Calculated properties

rev-vdW-DF2 run on loss of a C atom from CH2C(C)C* to the Ru(0001) surface, leaving CH2CC* + C* (remark: this method missed its lab check) finished: activation barrier from the adsorbed reactant = 0.50 eV
RPBE on rescaled r2SCAN geometries run on RhAl (space group Pm-3m, cubic), freestanding [110]-oriented nanowire, 0.49 nm in diameter,, 6 atoms/cell, cell formula Al3Rh3 (remark: this method missed its lab check on elements' work functions; counted from a Fermi level inside its gap) finished: work function = 4.29 eV
RPBE run on coherently strained Nb film on clean Ti-terminated TiN(111) (remark: the same calculation in r2SCAN+rVV10 missed its lab check on wetting; the slab's magnetism may be an artefact) finished: energy per atom to add monolayer 1 from the unstrained bulk metal (negative if it wets) = 0.14 eV, energy per atom to add monolayer 2 from the unstrained bulk metal = 0.05 eV, energy per atom to add monolayer 3 from the unstrained bulk metal = 0.08 eV, change in surface energy from the first monolayer, against the bulk metal = 0.29 J/m², binding energy per atom of the first monolayer against free atoms (positive if bound) = 6.25 eV
LDA on r2SCAN+rVV10 geometries run on Hf in place of Zr at the 180° domain wall on (100) in polar orthorhombic (Pca21) Hf0.5Zr0.5O2, with the tetragonal pattern reversed and the polar layers in register, cations ordered in planes that alternate along c, charge 0, defect at (0.5, 0, 0.5) of the non-polar parent's cell, one defect per 51 Å² of wall (remark: not checked against measurements) finished: binding energy to the wall (positive if they attract) = 0.002 eV, size of its energy difference between the two domains = 0.002 eV
PBE0-D3(BJ)//ωB97X-D3(BJ) run on ligand redistribution BBr3(g) + AlCl3(g) → BBr2Cl(g) + AlBrCl2(g) (remark: not checked against measurements) finished: transition-state enthalpy at 298 K (relative to the separated reactants, singlet path, step 2 of 2) = -36.2 kJ/mol
rev-vdW-DF2//r2SCAN+rVV10 run on clean 2×1-reconstructed Si(001) surface with one P impurity just beneath the reaction site, reaction SiH2Cl2(g) → SiHCl2* + H* (dissociative adsorption) at the two atoms of one dimer (bare Si and bare Si), 2.36 nm² surface cell (remark: not checked against measurements) finished: adsorption energy before reaction (negative if bound) = -0.35 eV, reaction energy (from the separated reactants to the product) = -2.16 eV
transition-state theory on rev-vdW-DF2//r2SCAN+rVV10 run on bare TiN(100), reaction [CH3O]* + Ru(EtCp)2 → EtCp* + [CH3O]Ru(EtCp) (Ru(EtCp)2 = bis(ethylcyclopentadienyl)ruthenium) at a full inhibitor layer of trimethoxy(phenyl)silane (bound by SiPh(OMe)3 → SiC8H11O2* + CH3O*; 1.1 per nm²), 1.78 nm² cell, gas at 10 Pa (remark: not checked against measurements; no saddle was found; the products lie above the transition state; with estimated vibrations) finished: log10 of the reaction probability per collision (250 °C) = -34.8
PBEsol + Landauer transport run on interstitial O at the asymmetric 61.9° grain boundary (1 -5 5)/(-7 -1 1) (Σ17) in fluorite CoSi2, site ranked 2 of 77 from the most stable by a learned potential, 0.99 solute atoms per nm² (remark: the same calculation in r2SCAN missed its lab check on pure metals' clean boundaries; may depend on the cell's size; may not be converged) finished: specific resistance added to the clean boundary's = 0.16 fΩ m², specific resistance = 3.02 fΩ m², mean electron reflection probability (incident from the (1 -5 5) grain) = 70.9 %, mean electron reflection probability (incident from the (-7 -1 1) grain) = 70.7 %, Landauer conductance per area = 0.2348 ×10¹⁵ S/m²
r2SCAN+rVV10 run on Si(100)-(2×1), with one H on each dimer atom, band of the rock of CH3 bonded to N (the highest in wavenumber of 3 such; 2 modes per cell) at the reacting site after the step Si-H* + HfCp(NMe2)3 → Si-Hf(C5H5)(NMe2)2* + HNMe2, 1.2 nm² cell (remark: the product may have lower forms) finished: share of the named motion in the band = 52 %
r2SCAN on r2SCAN+rVV10 geometries run on hydroxylated wurtzite ZnO(0001) (5.6 bridging OH/nm²), surface Zn atom (bonded to 4 O, and to Cl of the adsorbate; 1.0 Å below the adsorbate-free surface's top heavy atom) beside the adsorbed product of the step O-H* + MoO2Cl2 → O-MoO2Cl* + HCl, coverage = 0.92/nm2 (remark: the slab has an unscreened polarization field; the product may have lower forms) finished: Bader charge of Zn (ground state) = 1.30 e, Bader charge of Zn (with the core hole, counting its charge) = 1.87 e
rev-vdW-DF2 run on NH2(ads) on RuAl(100) with Al termination finished: shortest bond from adsorbate N to surface Al = 2.04 Å, N-H bond length within the adsorbate = 1.03 Å
DFT (r2SCAN) run on amorphous In-Ga-Zn-O (In:Ga:Zn = 4:2:3), Ga atom (bonded to 4 O; 2.32 Å from the defect) at interstitial H (charge -1; as H on metal; nearest metals In at 1.8 Å, Ga at 2.3 Å, Ga at 2.7 Å, Zn at 2.8 Å and Zn at 3.0 Å) (remark: not checked against measurements; a learned potential made the glass; usually not the lowest form at this charge; without the cell's charged background, about 0.2 eV higher per unit of positive charge; with the core hole its sign may differ) finished: initial-state Ga 1s binding-energy shift (relative to its element's mean in the defect-free film) = 0.12 eV, initial-state Ga 1s binding-energy shift (relative to the same atom without the defect) = -0.23 eV
HSE06-D3(BJ)//r2SCAN+rVV10 run on a-HfO2 with 6.7 F/nm², ligand transfer F* + In(CH3)3 → CH3* + InF(CH3)2, which hands CH3 to a top Hf atom (originally bonded to 5 F and 1 O), 1.19 nm² surface cell (remark: r2SCAN+rVV10 missed its lab check on barriers; a higher saddle may lie on the way; a lower path may exist; one patch of a glass that a learned potential made; the barrier may be largely the molecule's release from another site; the ligand ends on another atom; the surface is metastable, as it has a lower form) finished: overall barrier (largest rise from any state to a later one, desorption included) = 2.42 eV
hybrid DFT (HSE06) run on one N atom replacing one O atom in a-InGaZnO4 cooled at a rate of 270 K ps⁻¹, O site originally coordinated by Ga (1.82 Å) and two In (2.13 and 2.18 Å) (remark: a learned potential made the glass; not checked against measurements, and a related check on crystals missed; one site in one model) finished: transition level above valence band (+1/-1) = 1.62 eV
r2SCAN+rVV10 run on amorphous Si3N4 with 4.3×10¹⁴ cm⁻² NH2 and 4.3×10¹⁴ cm⁻² NH, reaction N-[C3H7Cl2Si]* + HfCl4 → N-HfCl3* + [C3H7Cl2Si]Cl at a full inhibitor layer of trichloro(propyl)silane (bound by Si(nPr)Cl3 + H* → SiC3H7Cl2* + HCl; 2.6 per nm²), 1.16 nm² supercell (remark: one patch of a glass that a learned potential made; the slab has a lower form) finished: reacting Si-Cl distance at the transition state = 2.22 Å, reacting Hf-N distance at the transition state = 2.43 Å, reacting Si-N distance at the transition state = 2.14 Å, reacting Hf-Cl distance at the transition state = 2.58 Å
r2SCAN+rVV10 run on isolated Ru atom on suspended single-layer h-BN containing a hexavacancy whose 6 edge atoms are each passivated by one H, where the atom settles on the sheet (remark: this method missed its lab check; the atom pulls one of the sheet's from its place) finished: distance from the sheet's mid-plane = 0.28 Å
DFT (PBEsol) run on In at the coincidence interface between Cu(111) and bcc Ta(110), 1 solute per 0.78 nm², 14:10 surface unit cell match, twist angle 10.2°, Ta strain 3.1% and -2.7% (remark: the same calculation in r2SCAN missed its lab check; an idealized interface, with no sites tried inside the Ta; the conductor would break within itself first) finished: Rice-Wang change in the work of separation per solute atom (negative if embrittling) (solute on the Ta fracture surface) = -0.40 eV
r2SCAN+rVV10 run on tetragonal HfO2 in P42/nmc with La at 6.25% and Y at 6.25% of the cation sites and O vacancies at 3.12% of the O sites for charge neutrality, zero external stress, random alloy modelled by one Hf28La2Y2O62 SQS (remark: the tetragonal cell is distorted, and is tetragonal only on average) finished: mean Bader charge of La = 2.15 e, mean Bader charge of Hf = 2.73 e, mean Bader charge of Y = 2.26 e, mean Bader charge of O = -1.37 e
r2SCAN+rVV10 run on amorphous Si28B6P4O75 (BPSG, 3 B : 2 P : 14 Si), one N2 molecule, at one cell's bottleneck, in a ring of 9 Si, 2 B and 11 O atoms, centred 1.99 Å from the nearest atom of the undisturbed glass, closest contact N to B 2.56 Å, at the transition state (remark: the glass is a bond-switching model) finished: Bader charge of the molecule = -0.03 e, bond length in the molecule = 1.112 Å, largest displacement of an atom of the glass = 0.83 Å, strain energy of the glass = 0.67 eV
ωB97M-V//ωB97X-D3(BJ) run on gas-phase dissociative ionization e⁻ + SiMe(OMe)3 → SiMe(OMe)2 + OCH3⁺ (rearranged) + 2 e⁻ (remark: not checked against measurements) finished: thermochemical threshold energy at 0 K = 12.45 eV
LAK on r2SCAN geometries run on amorphous Ga2O3, H atom (neighbours Ga at 1.59 Å (which has 3 O), Ga at 2.02 Å (4 O); nearest O at 2.73 and 2.74 Å) at an O vacancy holding two H (charge +1; as one H on metal and a hydroxyl; the missing O was bonded to 3 Ga; nearest metals Ga at 1.9 Å, Ga at 1.9 Å, Ga at 2.5 Å, Ga at 3.3 Å and Ga at 3.5 Å) (remark: not checked against measurements; a learned potential made the glass; this form is never the stable one in HSE06) finished: isotropic ¹H hyperfine coupling = 5 MHz, principal ¹H hyperfine value (smallest in size) = 0.8 MHz, principal ¹H hyperfine value (middle in size) = 1.3 MHz, principal ¹H hyperfine value (largest in size) = 13.0 MHz
r2SCAN with HSE06 band edges run on ferroelectric LiTaO3, Na interstitial, at the chemical-potential limit giving the lowest formation energy, Δμ(Na) = -1.03 eV (elemental reference) (remark: a lower state may be missing; not checked against measurements) finished: formation energy with Fermi level at valence band top (charge 0) = 1.98 eV
scalar-relativistic ωB97M-V run on free pair of neutral titanium and niobium atoms, state: lowest found, energy reference: free atoms (remark: not checked against measurements) finished: interaction energy (1.2 Å apart) = 38.88 eV, interaction energy (1.3 Å apart) = 22.16 eV, interaction energy (1.4 Å apart) = 11.71 eV, interaction energy (1.5 Å apart) = 5.435 eV, interaction energy (1.6 Å apart) = 1.764 eV, interaction energy (1.8 Å apart) = -1.221 eV
rev-vdW-DF2 run on NH3 adsorbed on Mo(110) precovered with 12.5 CO per nm², 1.12 nm² cell finished: shortest bond from adsorbate N to surface Mo = 2.29 Å, longest N-H bond length within the adsorbate = 1.03 Å